crystal & symmetry & case & functional & remark & result \\
\hline
SrCu3S2O2 & Amm2 & - & TM & doubtful: it includes the strain energy of another functional's geometry & mixing energy relative to SrCu$_3$O$_4$ and SrCu$_3$S$_4$ in the Cmmm structure 109.7 meV/atom \\
monoclinic Ge$_4$S$_2$SeTe & Cm & - & PBEsol & doubtful: the gap is so narrow that the bands may be inverted & m$_e$* 0.13 m₀ \\
Zr2Al & I4/mcm & on the lattice of Zr2Si & HISS & - & density of states N(E) averaged over approximately E$_F$ ± 0.2 eV 0.661 states/eV per atom \\
monoclinic Cd$_2$In$_6$Y$_3$Zn & C2/m & - & MACE-MPA-0 (machine-learned potential) & - & B$_0$ 56 GPa \\
orthorhombic BiHf$_2$NaO$_6$ & Imm2 & +1% strain applied along the [001] axis & MACE-MPA-0 (machine-learned potential) & without LO-TO splitting & top zone-centre optical mode 754 1/cm \\
RuCuGa2 & Fm-3m & - & r2SCAN & - & density of states N(E) averaged over approximately E$_F$ ± 0.2 eV 0.443 states/eV per atom; Fermi-surface average of v$_F$ 6.686 10⁵ m/s \\
cubic AuGaTi & F$\bar{4}$3m & -3.6% biaxial strain parallel to (001) & r2SCAN & - & density ρ 9.658 g/cm³; average nearest-neighbor distance ⟨d$_{NN}$⟩ 2.604 angstrom; minimum distance from Ga to its nearest neighbors 2.604 angstrom; d$_{max}$ from Ga to its first coordination shell 2.604 angstrom; strain perpendicular to the (001) plane 5.092 % \\
ZrPtCu2 & P4/mmm & - & HSE06 & doubtful & Fermi-surface average of v$_F$ 3.488 10⁵ m/s \\
monoclinic As$_2$Cd$_2$PSbSn$_2$ & C2 & - & HSE06 & - & V/N 29.1 A^3/atom \\
monoclinic Hf$_2$Pt$_2$S$_2$SeTe$_5$ & Cm & - & PBEsol & - & average distance from the Hf site to its first coordination shell 2.390 angstrom \\
CdHg3Te4 & P-43m & - & Stillinger-Weber (force field) & - & V/N 33.8 A^3/atom \\
trigonal HfSe$_{10}$Zr$_4$ & P$\bar{3}$m1 & +3% strain applied along the [11$\bar{2}$0] axis & rVV10 & - & E$_{strained}$ − E$_{unstrained}$ 6.830 meV/atom; applied uniaxial stress (σ > 0 for tension) 2.754 GPa \\